Simulation summary

DFT-PBE predicts that the Fe-Co-Ag compound Fe2Co3Ag3 [P4mm] (uniaxial strain ∥ [100]: -1.2%) has a net magnetic moment of 1.32 μB per atom. DFT-PBE predicts that the Nb-Mn-Al compound Nb3Mn8Al [P3m1] has a net magnetic moment of 0.09 μB per atom. hybrid DFT (HSE06) gives Mn6Hg2CN [P4/mmm] a net magnetic moment of 2.26 μB per atom. r2SCAN+rVV10 predicts that LaYCr2O6 [R3] has a net magnetic moment of 0.00 μB per atom. rev-vdW-DF2 gives TaMo3S5Se3 [P3m1] (+1% biaxial strain in the (0001) plane) a net magnetic moment of 0.03 μB per atom. AM05 gives the Mn-Co-Ni compound MnCoNi2 [Pmmm] (under uniaxial strain of +1% in the [001] direction, other dimensions fixed) a net magnetic moment of 0.00 μB per atom. DFT (LDA) predicts that the Fe-Mo compound FeMo2 [P-3m1] (P-3m1 ordered phase, 42% dissimilar pairs) has a net magnetic moment of 0.65 μB per atom. DFT-PBEsol predicts that the Sr-Be-Ti-Pb compound SrBeTiPb2 [P4/nmm] (remark: doubtful) has a net magnetic moment of 0.25 μB per atom. DFT-PBE gives L12 Fe3Ni [Pm-3m] a net magnetic moment of 2.09 μB per atom. DFT (r2SCAN) gives the Fe-Mn-Ni compound FeMnNi2 [P3m1] (fixed FePtNi2 cell) a net magnetic moment of 2.00 μB per atom. DFT (LDA) predicts that PrRh3C2 (praseodymium rhodium carbide) [P6/mmm] has a net magnetic moment of 0.35 μB per atom. DFT-PBE gives the Co-Zn compound Co3Zn2 [R-3m] (FM) a net magnetic moment of 0.88 μB per atom. PW91 predicts that scheelite-type YCrO4 (biaxial ε_∥ = -1%, (001) plane) has a net magnetic moment of 0.17 μB per atom. DFT-PBE gives a 2D sheet of HfZrVSe6 (hafnium zirconium vanadium selenide) (under an in-plane biaxial strain of +2%) a net magnetic moment of 0.22 μB per atom. DFT-PBE gives PdReSe4 [P3m1] (at 0.5 GPa) a net magnetic moment of 0.00 μB per atom. DFT-PBE gives CoNi6Cu [P4/mmm] a net magnetic moment of 0.65 μB per atom. DFT-PBEsol predicts that a 2D sheet of CuBrCl has a net magnetic moment of 0.25 μB per atom. DFT-PBE predicts that CoBC [P-6m2] has a net magnetic moment of 0.55 μB per atom. rSCAN gives the Mn-Pt compound MnPt [P4/mmm] (biaxial ε_∥ = +3%, (001) plane) a net magnetic moment of 0.00 μB per atom. DFT-PBEsol gives Ba2HgFeS4 (barium mercury iron sulfide) [P4/mmm] (biaxial ε_∥ = -1%, (110) plane) a net magnetic moment of 0.40 μB per atom. DFT-PBEsol gives MnFePt2 [P4/mmm] (remark: not the ground state) a net magnetic moment of 1.69 μB per atom. DFT-PBE gives Mn5NiP4 [Cmc21] a net magnetic moment of 0.78 μB per atom. revTPSS gives WVS2Se2 [P3m1] (biaxial ε_∥ = +2.4%, (0001) plane) a net magnetic moment of 0.14 μB per atom. DFT-PBE gives Fe2Co3Pt3 [P-4m2] (+1.6% biaxial strain in the (001) plane) a net magnetic moment of 1.54 μB per atom. DFT-PBEsol predicts that CoPt6Si (cobalt platinum silicide) [P4/mmm] has a net magnetic moment of 0.00 μB per atom. optB88-vdW gives the Cr-Co-Ga compound Cr2CoGa [Fm-3m] (pressurized to 6 GPa) a net magnetic moment of 1.40 μB per atom. DFT (LDA) predicts that VO2 [Pmc21] (+1.5% biaxial strain in the (001) plane) (remark: not the ground state) has a net magnetic moment of 0.00 μB per atom. WC predicts that NiTiF6 (nickel titanium fluoride) [Fm-3m] (fixed NiZrF6 cell) has a net magnetic moment of 0.25 μB per atom. DFT-PBEsol gives Li2Co3F8 (lithium cobalt fluoride) [R-3m] a net magnetic moment of 0.69 μB per atom. revPBE predicts that La3FeAl2O9 [P4/mmm] (remark: doubtful: the k-mesh, or the interpolation on it, may be too coarse) has a net magnetic moment of 0.17 μB per atom. DFT (r2SCAN) predicts that HgV2P2O10 [Fdd2] has a net magnetic moment of 0.13 μB per atom. DFT-PBEsol gives Pb2TiRuO6 (lead titanium ruthenium oxide) [P4/mmm] (remark: doubtful) a net magnetic moment of 0.02 μB per atom.